Calculated properties

Zr-Pd compound ZrPd₅ [C2/m]; DFT (r2SCAN); formation energy -0.60 eV per atom
dysprosium tantalum oxide DyTa₇O₁₉ [P6̄c2]; DFT (r2SCAN); formation energy -3.20 eV per atom
Sc-Rh-In compound ScRh₃In₂ [P3̄m1]; DFT (r2SCAN); formation energy -0.79 eV per atom
strontium digermanide [P6₃mc]; DFT (r2SCAN); formation energy -0.56 eV per atom
C3H7NO2S [P21/c]; r²SCAN+rVV10; formation energy -0.46 eV per atom
SnMnGeCl₆ [P3̄1c]; r²SCAN+U+rVV10; formation energy -1.17 eV per atom
thallium copper tin bromide TlCu₂SnBr₈ [P1̄]; r²SCAN+rVV10; formation energy -0.61 eV per atom
La2Rh2Ge3 [Cmcm]; DFT (r2SCAN); formation energy -0.87 eV per atom
La-Ir-Pt compound La₈Ir₄Pt [C2/m]; DFT (r2SCAN); formation energy -0.79 eV per atom
Y-Zr-Pt compound YZrPt₂ [Amm2]; DFT (r2SCAN); formation energy -1.22 eV per atom
K2CoH5 [P4/mmm]; DFT (r2SCAN); formation energy -0.22 eV per atom
In-Sn compound In₃Sn [C2/m]; DFT (r2SCAN); formation energy 0.06 eV per atom
Y2MgPdO6 [R-3]; DFT (r2SCAN); formation energy -2.66 eV per atom
Ni₂TmSbO₆ [R3]; r²SCAN+U; formation energy -2.13 eV per atom
SrCuZnGa [R3m]; DFT (r2SCAN); formation energy -0.29 eV per atom
Fe-Rh compound Fe₅Rh [P4/mmm]; DFT (r2SCAN); formation energy -0.11 eV per atom
Pa₂OF₈ [C2/m]; DFT (r2SCAN); formation energy -4.00 eV per atom
ordered Y₂Sn₀.₇₅Ge₀.₂₅Te [R3̄m]; r²SCAN+rVV10; formation energy -1.32 eV per atom
Hf₂N₂Te [Immm]; DFT (r2SCAN); formation energy -1.64 eV per atom
calcium silver scandium chloride CaAgScCl₆ [P3̄1c]; r²SCAN+rVV10; formation energy -2.19 eV per atom
Sr2CaAu [Pnma]; DFT (r2SCAN); formation energy -0.46 eV per atom
Ca-Pd-Ag compound CaPd₂Ag₁₀ [Fmmm]; DFT (r2SCAN); formation energy -0.11 eV per atom
rubidium rhodium silver hydride Rb₂RhAgH₆ [P3̄m1]; DFT (r2SCAN); formation energy -0.30 eV per atom
Ba-Sr-Pt compound Ba₃Sr₂Pt₂ [C2/m]; DFT (r2SCAN); formation energy -0.58 eV per atom
Ta₄C₂SbAs [P6̄m2]; DFT (r2SCAN); formation energy -0.51 eV per atom
Zr-Zn-Ga compound Zr₄ZnGa [P4/mcc]; DFT (r2SCAN); formation energy -0.35 eV per atom
Pt-Al-Sn compound Pt₂AlSn₄ [R3̄m]; DFT (r2SCAN); formation energy -0.42 eV per atom
Mg2FeRh3 [P4/mmm]; DFT (r2SCAN); formation energy -0.43 eV per atom
Ni-Rh-Pt compound Ni₆Rh₂Pt [C2/m]; DFT (r2SCAN); formation energy -0.02 eV per atom
Y2TiPt4Ge3 [P-4m2]; DFT (r2SCAN); formation energy -1.02 eV per atom
calcium bismuth copper oxide CaBi₄Cu₃O₁₂ [Im3̄]; r²SCAN+U; formation energy -1.22 eV per atom
TiCsON [Pca2₁]; DFT (r2SCAN); formation energy -2.00 eV per atom